Simulation summary

Calculations on a (101̄1) slab of Mg₄YCu₂ in R3̄m (4.1-Å-thick slab) with HSE06 (remark: doubtful: it includes the strain energy of another functional's geometry) yield a surface energy of 1.02 J/m2.
Calculations on a (100) slab of Ta₈W in I4/mmm (4.9-Å-thick slab) with PBEsol yield a computed E_g of 0.00 eV.
Calculations on InGa₅As₄Sb₂ in P3m1 with HSE06 yield a computed max. energy gap near E_F of 0.303 eV and a computed HOMO-LUMO energy gap ΔE_HL of 0.303 eV.
With r2SCAN, we obtain for ZrTiNi4Al2 in P4/mmm an a-axis length of 4.199 Å, a lattice parameter c of 6.029 Å, a crystallographic density D_x of 6.684 g/cm³, a nearest-neighbor distance averaged over all atoms of 2.554 Å and an avg. distance from Zr to its 14 NNs of 2.793 Å.
With r2SCAN, we obtain for lead at the sodium position in juangodoyite Na₂CuC₂O₆ (on 1 of 8 sublattice sites) an a-axis length of 5.643 Å, a b-axis lattice constant of 8.275 Å, a lattice parameter c of 6.166 Å, a doped-site bond distance d_avg, averaged over the 6 nearest neighbours of 2.552 Å and a ΔV/V (per-atom volumes) of 2.497 %.
With PBEsol, we obtain for Rb₄RhO₄ in C2/m a threshold energy for strong absorption (10 per micrometer) of 1.790 eV, a reflectance at 589 nm of 33.60 %, a real part of the complex refractive index at 589 nm of 2.251, an optical extinction coefficient at a wavelength of 589 nm of 1.730, a real part of the complex refractive index at 193 nm of 1.740 and an optical extinction coefficient at a wavelength of 193 nm of 1.378.
With MACE-MPA-0+D3(BJ) (machine-learned potential), we obtain for LaInO3 in P63/mmc an enthalpy of formation of -2.75 eV/atom.
Calculations on a (100) slab of orthorhombic indium tungstate (13.5-Å-thick slab) with SCAN+rVV10 (remark: doubtful: it includes the strain energy of another functional's geometry) yield a surface energy of 0.46 J/m2.
With r2SCAN+rVV10, we obtain for neutral titanium on the aluminum site (5-fold site) in Ti₂CoCu₃Al₂ in Pm (calculated in a cell of 32 atoms) a near-Fermi-level density of states (DOS, window half-width ≈ 0.4 eV) of 0.668 states/eV per atom.
Calculations on WPt₃CuAg in I4/mmm with PET-OMAD-S (machine-learned potential) yield a mean atomic volume of 14.7 Å^3/atom.
With LDA, we obtain for a neutral Si-on-V antisite (site 1 of 5) in V12NiSi3 in Pmmm (32-atom cell) a near-Fermi-level density of states (DOS, window half-width ≈ 0.4 eV) of 1.063 states/eV per atom.
Calculations on Ag₄SbSe₄ in C2/m with PBEsol (remark: without LO-TO splitting) yield a maximum zone-center phonon frequency (no LO-TO splitting) of 191 1/cm.